{"formula": "Nb in hcp Ru at the symmetric tilt grain boundary with boundary plane (112̄1) and rotation axis [11̄00]", "case": "Ru substitutional site, 3.2 Å off the boundary plane, 1 solute/0.84 nm²", "xc": "r2SCAN meta-GGA", "remark": "this method missed its lab check", "impurity segregation energy with respect to the substitutional position in bulk Ru (negative = attractive) [eV]": -0.07}
{"formula": "manganese at the coincidence interface joining Ru(0001) to a graphene bilayer", "case": "one solute atom per 0.82 nm², matched at 13:16 surface cells, rotated by 13.9°, graphene strained by -1% and -1%", "xc": "r2SCAN+rVV10", "remark": "not checked against measurements; an idealized interface, with no sites tried inside the graphene", "segregation energy at the most stable site, relative to a substitutional site in bulk Ru (negative = favorable segregation) [eV]": -0.70}
{"formula": "interfacial Ge at coincident Ru(0001)/TaN(0001) (WC type, Ta-terminated)", "case": "1.01 nm² of interface per solute atom, surface cell ratio 16:13, relative rotation 13.9°, residual TaN strain 2.2% / 2.2%", "xc": "RPBE", "remark": "not checked against measurements; an idealized interface, with no sites tried inside the TaN", "segregation energy at the most stable site, relative to a substitutional site in bulk Ru (negative = favorable segregation) [eV]": -0.59}